## gas-phase reaction Sn(OiPr)4 → Sn(OH)(OiPr)3 + propene
ωB97M(2)//PBE0-D3(BJ) results
remark: not checked against measurements
ΔH_rxn at 298 K: 66.1 kJ mol⁻¹

## N diffusion in bulk hcp Ru
RPBE results
remark: the same calculation in r2SCAN missed its lab check
sum of migration energy and any defect formation energy: 0.88 eV

## gas-phase dissociative ionization e⁻ + RuCp(CO)2 → Ru(CO)2 + Cp⁺ + 2 e⁻
ωB97M-V//ωB97X-D3(BJ) results
remark: not checked against measurements
thermodynamic threshold energy at 0 K: 12.48 eV

## wet-etch step in which H2PO4⁻(aq) cleaves the Zn-O bond of Zn(OH)(H2O)2-OZn(OH)(H2O)2 (a cluster standing in for IGZO, ITO or another oxide of In, Ga, Zn or Sn), 3 further explicit waters, etchant at 1 mol/L, a path on which the metal first binds the new group
ωB97M-V/SMD//B3LYP-D4 results
remark: this method missed its lab check; the metal has fewer neighbors than in many solids, so may react far more easily than its film; the metal may hold too few waters; ωB97M-V's barriers on metals are below measured ones; forms with a further bridge, which can be much lower, were left out
Gibbs free energy of activation ΔG‡ at 25 °C for the greatest climb from the reactants or any previously reached minimum: 28.6 kJ mol⁻¹
log10 of the Eyring rate constant per bond (s⁻¹) at 25 °C and 1 M etchant: 7.8

## amorphous SiOC (9 at.% C, no H, modeled as Si42C10O64), reaction Si-O + HF → Si-F + H-O of one molecule with one Si-O bond, at one 1.7 Å bond picked for a low transition state, with the attacked Si bonded to 3 O and 1 C, and the leaving O to 2 Si at an angle of 125° to the bond, in the product
r2SCAN+rVV10 results
remark: the glass is a bond-switching model
Bader charge on the attacked Si atom: 3.16 e
net Bader charge on the departing O: -1.47 e
Bader effective charge of the F atom originating from the molecule: -0.86 e
partial charge (Bader) on the transferred H: 0.68 e

## isolated Si⁰–Sc⁰ atom pair, lowest electronic state found
scalar-relativistic r2SCAN results
energy difference ΔE between the second-lowest and lowest electronic configurations found at a separation of 0.35 Å: 0.52 eV
energy difference ΔE between the second-lowest and lowest electronic configurations found at a separation of 0.8 Å: 0.53 eV
energy difference ΔE between the second-lowest and lowest electronic configurations found at a separation of 0.9 Å: 0.18 eV
energy difference ΔE between the second-lowest and lowest electronic configurations found at a separation of 1 Å: 0.84 eV
energy difference ΔE between the second-lowest and lowest electronic configurations found at a separation of 1.1 Å: 0.06 eV
energy difference ΔE between the second-lowest and lowest electronic configurations found at a separation of 1.2 Å: 0.41 eV

## intermediate of the proton-transfer (protolysis) reaction MoO2Br2 + N2H4 → MoO2(NH2NH)Br + HBr in the gas phase, singlet, whose only reacting bonds are the old H-N and the new Mo-N
r2SCAN-D4//ωB97X-D3(BJ) results
remark: not checked against measurements
enthalpy change from the free reactants at 298 K: -6.0 kJ mol⁻¹

## gas-phase reaction Ru(nacnac)2 → Ru(nacnac) + nacnac, nacnac: N,N'-dimethyl-2,4-pentanediiminato
a collision-limit estimate on PBE0-D3(BJ) results
remark: not checked against measurements; a ground state's spin is unsure
log10 of the upper-bound first-order rate constant (s⁻¹) in the high-pressure limit at 200 °C: -23.5
log10 of the upper-bound first-order rate constant (s⁻¹) in the high-pressure limit at 300 °C: -15.5
log10 of the upper-bound first-order rate constant (s⁻¹) in the high-pressure limit at 400 °C: -9.9

## pristine surface of amorphous InGaZnO4, Cl atom (bonded to Zr, and to Ga of the surface) of intact adsorbed ZrCl4, coverage 0.86 per nm²
PBEsol ΔSCF on r2SCAN+rVV10 geometries results
remark: its lab check passed, but had no case like this; one small patch, and a learned potential made the glass
binding energy Eb of the chlorine 2p3/2 level with respect to the vacuum level of the surface without adsorbates (calibrated to one measured line): 204.60 eV

## reaction Co(CH2CHCH2)(CO)3(gas) + 1/2 H2(gas) ⟶ Co(solid) + 3/2 C2H4(gas) + 3 CO(gas)
ωB97M-V with measured sublimation enthalpies results
remark: this method missed its lab check
ΔH(298 K) of reaction: 0.19 eV

## Al_6 on clean α-Al2O3(0001), lowest flat-lying form
r2SCAN+rVV10 results
remark: the flat form isn't level
r_min(Al-Al) within the cluster: 2.59 angstrom
shortest interatomic distance to O in the surface: 1.88 angstrom
cluster net spin magnetic moment from Hirshfeld analysis: 0.5 μ_B
cluster adhesion energy referenced to the unrelaxed gas-phase cluster in its supported shape (positive means bound): 8.62 eV

## H:Si0.5Ge0.5(100)-2×1 with both atoms of every dimer singly H-terminated, band of the bend of GeH bonded to Ge and two Si (2 modes per cell) at the reacting site after the step Si-H* + HfCl4 → Si-HfCl3* + HCl, 1.2 nm² cell
r2SCAN+rVV10 results
remark: one random arrangement of the alloy; the product may have lower forms
harmonic wave number of the lowest-energy mode in the band: 562 cm⁻¹
maximum harmonic wavenumber among the band's modes: 568 cm⁻¹

## polar orthorhombic Hf0.5Zr0.5O2 (space group 29) with cation-site Ca at 3.12% and compensating O vacancies on 1.56% of the O sublattice, clamped to the polar phase's (111) plane at -1% biaxial strain, in its own lowest orientation, one quasi-random Zr16Hf15CaO63 cell
r2SCAN+rVV10 results
remark: not checked against measurements
pseudocubic short-axis length: 5.031 angstrom
middle pseudocubic lattice parameter: 5.068 angstrom
max(apc, bpc, cpc): 5.229 angstrom

## wurtzite AlN containing 33.3 at.% lutetium relative to total cations, (0001) film at -3% biaxial strain, one quasi-random Al32Lu16N48 cell, uniform polarization reversal through the layered hexagonal structure
DFT-LDA results
remark: not checked against measurements
ferroelectric switching barrier: 508.1 meV per formula unit
energy of the switched state relative to the initial state, with the dopant sites unchanged: 3.1 meV per formula unit
half of the polarisation reversal 2P_s along the c-axis: 127.5 μC cm⁻²

## TiN (Fm-3m), A step (close-packed, with a square microfacet) on the N-ended (111) surface, unreconstructed, one layer high, from the vicinal (223) surface with terraces 12.0 Å wide, second lowest-energy edge termination in PBEsol at midway chemical potentials, whose least coordinated atom is Ti with 3 neighbours, with 1.3 fewer N atoms per period than the crystal and its terraces would have
RPBE on rescaled PBEsol geometries results
remark: such dipoles came out smaller than the few measured ones
step-edge dipole p_step per unit cell along the step (positive if the work function drops): 2.093 D

## hydrogenated amorphous silicon-carbon alloy (a-SiC:H) with 42 at.% H (model composition Si40C44H60), reaction Si-CH3 + H2 → Si-H + CH4 of one molecule with one Si-CH3 bond, at one 1.86 Å bond picked as typical, with the attacked Si bonded to 4 C, and the leaving C to 3 H and 1 Si at angles of 107°, 113° and 114° to the bond
PBE0-D3(BJ) on r2SCAN+rVV10 geometries results
remark: the glass is a bond-switching model
theoretical Γ-point band gap of the cell before the molecule is introduced: 4.35 eV
theoretical HOMO–LUMO gap of the reactant-complex cell at Γ: 4.35 eV
theoretical band gap Eg at Γ for the transition structure: 4.29 eV
theoretical Γ-point electronic gap of the cell in the reaction's final state: 4.35 eV

## CH3C(CH)O adsorbed on Ir(211)
rev-vdW-DF2 results
remark: this method missed its lab check
formation energy (gas-phase references: CH4, H2O, H2): 1.79 eV

## freestanding ZrO2 membrane with (110) faces and 8 cation layers, derived from the polar oIII polymorph (Pca2_1), polar axis c, with 1 × (O added as a peroxide) on each face per 37 Å² cell
r2SCAN+rVV10 results
remark: not checked against measurements
surface stress component parallel to the 5.08 Å lattice vector (positive = tensile): -3.03 N/m
surface stress ⊥ 5.08 Å cell edge (+ tensile, − compressive): 1.58 N/m
absolute off-diagonal component of the surface stress tensor, with one axis along the 5.08 Å cell edge: 0.02 N/m

## clean Mo(110) surface, reaction PhCOOH → C7H5O2* + H* (by O-H scission; PhCOOH = benzoic acid), 1.12 nm² cell
optB88-vdW//r2SCAN+rVV10 results
remark: r2SCAN+rVV10 missed its lab check on barriers
activation barrier from the adsorbed state: 0.64 eV
apparent barrier (transition state vs. separated reactants): -2.89 eV

## dehydrated a-SiO2 (strained, exposed Si sites, 1.4 free OH nm⁻²), C atom (in C6H10; bonded to 2 C, and to Si of the surface) of reacted 3-hexyne (inserted into a surface Si-O bond), coverage 0.69 per nm²
r2SCAN+rVV10 results
remark: one small patch, and a learned potential made the glass; the surface is metastable, as it has a lower form; other products may be lower
minimum bond distance r_min(C–C): 1.34 angstrom
longest C–C bond length: 1.51 angstrom
carbon–silicon bond distance to the surface: 1.82 angstrom
height h above the top non-H atom of the adsorbate-free slab: 0.0 angstrom

## F-adsorbed NiSi(010) (10.6 atoms/nm² on the bare surface, Pnma setting with b shortest), reaction 1/2 F2(g) → F(surface), 1.13 nm² cell
r2SCAN+rVV10 results
remark: not checked against measurements; a rebuilt layer, which a real surface needn't reach; the starting surface has a lower form
mean differential reaction energy over the range from zero to this coverage: -4.27 eV
mean differential reaction energy over the coverage step from 7.1 per nm² to this coverage: -3.81 eV

## gas-phase reaction TiF4 + H2O → TiF3(OH) + HF
transition-state theory on ωB97M(2)//PBE0-D3(BJ) results
remark: not checked against measurements; the saddle lies below the separated products; the barrier from the reactants' complex may be much higher
log10 of the pseudo-first-order rate coefficient (s⁻¹) at 200 °C under 100 Pa of the co-reactant: -0.9
log10 of the pseudo-first-order rate coefficient (s⁻¹) at 300 °C under 100 Pa of the co-reactant: -0.1
log10 of the pseudo-first-order rate coefficient (s⁻¹) at 400 °C under 100 Pa of the co-reactant: 0.4

## defective monoclinic ZrO2 (P21/c) containing non-charge-compensated O vacancies, 3.12% of O sites, stress-free, Zr32O62 cell
hybrid DFT (HSE06) results
remark: not checked against measurements
one third of the trace of the static dielectric tensor at fixed strain: 19.4
mean electronic dielectric constant: 4.99
minimum principal value of the static relative permittivity tensor at fixed strain: 16.2
middle eigenvalue of the static dielectric tensor at fixed strain: 20.1
largest principal static dielectric constant at fixed strain: 21.8

## TiO2 anatase, (101) film at -1% biaxial strain, space group C2/m
r2SCAN+rVV10 results
remark: not checked against measurements
relative contribution of O orbitals to the VB edge: 0.97
relative contribution of Ti orbitals to the CB edge: 0.98